DFT results

Crystal & Space group & System & Functional & Remark & Result \\
\hline
N-for-O substitution in amorphous In-Zn oxide with 5 In to every 1 Zn & - & relative to half a molecule each of N$_2$ and O$_2$, electron chemical potential at the CBM, O site originally bonded to In at 2.05, 2.09 and 2.09 Å & DD-PBE0 & a learned potential made the glass; not checked against measurements, and a related check on crystals missed; one site in one model; may include the glass's own relaxation; includes a lasting rearrangement of the glass & defect formation energy, q = +1 4.83 eV; defect formation energy, q = -1 3.62 eV \\
H_i near the SiO$_2$/GaN(1$\bar{1}$00) interface & - & 0.1 Å into the amorphous SiO2 from interface 1, bonded to 1 O at charge +1, bonded to 1 Si at charge -1, Fermi level at the VBM of GaN, against H2 molecules & HISS & one site in one model; the H stays a proton, with its electrons on the stack's own atoms; not checked against measurements & formation energy (q = 0) 0.62 eV \\
HCOO on Ru(0001) with 11.8 preadsorbed F atoms per nm² & - & slab area 1.02 × 10⁻¹⁴ cm² per cell & rev-vdW-DF2 & this method missed its lab check on clean surfaces & formation energy relative to H$_2$O(g), CH$_4$(g) and H$_2$(g) 1.68 eV; change in adsorption energy relative to the clean surface (positive = weaker binding) 1.01 eV \\
CH3CH2CCHCHCHCH adsorbed on Co/Si-terminated CoSi2(110) & - & - & RPBE//rev-vdW-DF2 & the same calculation in rev-vdW-DF2 missed its lab check & formation energy relative to CH$_4$(g) and H$_2$(g) 8.49 eV \\
adsorbed H on CH$_2$CHCH$_2$-precovered (2.5 nm⁻²) Si-terminated IrSi(011) (cell axes ordered b < a < c) & - & slab area 1.57 × 10⁻¹⁴ cm² per cell & RPBE//rev-vdW-DF2 & the same calculation in rev-vdW-DF2 missed its lab check on clean surfaces & formation energy relative to H$_2$(g) -0.46 eV; change in adsorption energy relative to the clean surface (positive = weaker binding) -0.23 eV \\
interstitial H near the interface of SiO2 on relaxed Si0.25Ge0.75(001) & - & 1.2 Å into the amorphous SiO2 from interface 2, bonded to 1 Ge at charge +1, bonded to 1 Si at charge -1, Fermi level at the VBM of Si0.25Ge0.75, against H2 molecules & HSE06 & one site in one model; its rebonding leaves an atom further out short of a bond; not checked against measurements & formation energy (q = 0) 1.32 eV \\
Ga vacancy point defect near the junction of GaN(0001) and Al$_{0.5}$Ga$_{0.5}$N lattice-coherent with it in the plane & - & 1.6 Å into the Al0.5Ga0.5N from interface 1, the Ga face, (0001), of GaN against Al0.5Ga0.5N, at a site bonded to 4 N, Fermi level at the VBM of GaN, against α-Ga & r2SCAN & one site in one model; not checked against measurements & formation energy (q = 0) 7.36 eV; formation energy (q = -1) 8.25 eV; formation energy (q = -2) 9.54 eV; formation energy (q = -3) 11.21 eV \\
SiICH$_3$ surface species on tetragonal MoSi$_2$(110) with Mo and Si in the outermost layer & - & - & r2SCAN+rVV10//rev-vdW-DF2 & the same calculation in rev-vdW-DF2 missed its lab check; some starts fell apart, so it may be short-lived & formation energy relative to CH$_4$(g), SiH$_4$(g), HI(g) and H$_2$(g) -1.78 eV \\
an O vacancy near the interface of orthorhombic Hf0.5Zr0.5O2(100) on amorphous Al2O3 & - & 4.6 Å into the orthorhombic Hf0.5Zr0.5O2 from interface 2, at a site bonded to 1 Hf + 2 Zr, Fermi level at the VBM of orthorhombic Hf0.5Zr0.5O2, against O2 molecules & HSE06 & one site in one model; not checked against measurements & formation energy (q = +2) -1.20 eV; formation energy (q = +1) 2.40 eV; formation energy (q = 0) 6.49 eV; formation energy (q = -1) 11.70 eV; formation energy (q = -2) 16.77 eV \\
V_Si near the interface of HfO$_2$ over SiO$_2$ on Si$_{0.75}$Ge$_{0.25}$(001) biaxially strained to Si & - & 3.1 Å into the Si0.75Ge0.25 from interface 4, the lower (001) face of Si0.75Ge0.25 against SiO2, at a site bonded to 2 Ge + 2 Si, Fermi level at the VBM of Si0.75Ge0.25, against Si & HISS & one site in one model; not converged with the cell's size; not checked against measurements & formation energy (q = -1) 4.75 eV; formation energy (q = -2) 5.79 eV \\
HCO on Mo(110) with 1.8 preadsorbed CH$_2$CHCHCH$_2$ per nm² & - & slab area 1.12 × 10⁻¹⁴ cm² per cell & r2SCAN+rVV10//rev-vdW-DF2 & the same calculation in rev-vdW-DF2 missed its lab check on clean surfaces; the layer has a lower arrangement that the search missed & formation energy relative to CH$_4$(g), H$_2$O(g) and H$_2$(g) 0.19 eV; change in adsorption energy relative to the clean surface (positive = weaker binding) -0.05 eV \\
C in place of Si close to the boundary between the Al$_2$O$_3$ film and the 4H-SiC(0001) substrate & - & 5.9 Å into the 4H-SiC from interface 1, the Si face, (0001), of 4H-SiC against Al2O3, at a site bonded to 4 C, Fermi level at the VBM of 4H-SiC, against graphite and Si & HISS & one site in one model; not checked against measurements & formation energy (q = 0) 4.17 eV \\
SiCl$_3$ adsorbate on Si-terminated NiSi$_2$(111) bearing 5.2 Cl atoms nm⁻² & - & slab area 1.15 × 10⁻¹⁴ cm² per cell & optB88-vdW//rev-vdW-DF2 & the same calculation in rev-vdW-DF2 missed its lab check on clean surfaces & formation energy relative to HCl(g), SiH$_4$(g) and H$_2$(g) -3.04 eV; change in adsorption energy relative to the clean surface (positive = weaker binding) 0.44 eV \\
a Si vacancy near the interface of Si2N2O on Si(001) & - & 0.9 Å into the Si from interface 2, at a site bonded to 1 N + 1 O + 2 Si, Fermi level at the VBM of Si, against Si & HSE06 & one site in one model; includes a wider rearrangement of the stack; not checked against measurements & formation energy (q = -2) 4.83 eV \\
CHCHCCHCHC adsorbed on Pt(111) & - & - & r2SCAN+rVV10//rev-vdW-DF2 & the same calculation in rev-vdW-DF2 missed its lab check & formation energy relative to CH$_4$(g) and H$_2$(g) 6.70 eV \\
Ga_Si near the SiO$_2$/Al$_{0.25}$Ga$_{0.75}$N polar-face interfaces & - & 1.8 Å into the amorphous SiO2 from interface 1, the metal face, (0001), of Al0.25Ga0.75N against SiO2, at a site bonded to 4 O, Fermi level at the VBM of Al0.25Ga0.75N, against α-Ga and Si & r2SCAN & one site in one model; not checked against measurements & formation energy (q = +1) 5.08 eV; formation energy (q = 0) 5.05 eV; formation energy (q = -1) 5.56 eV \\
a P vacancy near the interface of HfO2 on In-terminated InP(001) & - & 4.9 Å into the InP from interface 2, the lower cation-terminated (001) face of InP against HfO2, at a site bonded to 4 In, Fermi level at the VBM of InP, against black P & r2SCAN & one site in one model; not checked against measurements & formation energy (q = +1) 2.19 eV; formation energy (q = 0) 2.90 eV; formation energy (q = -1) 3.36 eV; formation energy (q = -2) 4.71 eV \\
W(cyclo[CCHCHCHCHCH]) adsorbed on Si-terminated tetragonal WSi2(112) precovered with 14.5 Si per nm² & - & slab area 1.24 × 10⁻¹⁴ cm² per cell & optB88-vdW//rev-vdW-DF2 & the same calculation in rev-vdW-DF2 missed its lab check on clean surfaces; the surface itself rearranges; the layer rearranges into a higher form than its reference, and a lower one may exist; the search may have missed a lower arrangement of the layer & formation energy with W(s), CH$_4$(g) and H$_2$(g) as reference states 6.39 eV; change in adsorption energy relative to the clean surface (positive = weaker binding) 0.98 eV \\
SiH$_3$SiH$_2$SiH$_2$ adsorbed on silicon-terminated PtSi(011) (lattice axes b < a < c) with a precoverage of 15.8 Si per nm² & - & slab area 1.58 × 10⁻¹⁴ cm² per cell & rev-vdW-DF2 & this method missed its lab check on clean surfaces; the surface itself rearranges; the layer rearranges into a lower form than its reference; the search may have missed a lower arrangement of the layer & formation energy relative to SiH$_4$(g) and H$_2$(g) -1.12 eV; change in adsorption energy relative to the clean surface (positive = weaker binding) -0.07 eV \\
Zr(cyclo[C(CH2)CHCHCHCH])(MeCp) adsorbed on Si-terminated ZrSi2(021) (axes c < a < b) & - & - & rev-vdW-DF2 & this method missed its lab check & formation energy with Zr(s), CH$_4$(g) and H$_2$(g) as reference states 9.10 eV \\
cubic RuSi & Pm$\bar{3}$m & neutral V$_{Ru}$ center, chemical-potential range limited by precipitation of the pure elements or by vacancies forming spontaneously, without other compounds as competing phases & optB86b-vdW on r2SCAN geometries & not checked against measurements & Ru-rich formation energy 1.31 eV; Si-rich formation energy 0.71 eV \\
HfHCpN adsorbed on Hf/N-terminated HfN(100) & - & - & optB88-vdW//rev-vdW-DF2 & the same calculation in rev-vdW-DF2 missed its lab check & formation energy ΔE$_f$ with respect to solid hafnium and gaseous CH$_4$, NH$_3$ and H$_2$ 2.31 eV \\
substitutional N on an O site near the amorphous HfO$_2$/amorphous InGa$_3$Zn$_2$O$_8$ interface & - & 1.1 Å into the amorphous HfO2 from interface 1, at a site bonded to 3 Hf, Fermi level at the VBM of amorphous InGa3Zn2O8, against N2 molecules and O2 molecules & HSE06 & one site in one model; includes a wider rearrangement of the stack; not converged with the cell's size; not checked against measurements & formation energy (q = +5) -7.17 eV; formation energy (q = +4) -5.06 eV; formation energy (q = +3) -2.29 eV; formation energy (q = +2) 0.49 eV; formation energy (q = +1) 2.89 eV \\
molybdenum on the aluminum site near the a-Al$_2$O$_3$/1L-MoS$_2$ interface & - & 2.3 Å into the amorphous Al2O3 from interface 1, at a site bonded to 4 O, Fermi level at the VBM of monolayer MoS2, against bcc Mo and fcc Al & HISS & one site in one model; includes a wider rearrangement of the stack; not converged with the cell's size; a hybrid's energy for a metal is a doubtful reference; not checked against measurements & formation energy (q = +3) 1.44 eV; formation energy (q = +2) 1.79 eV \\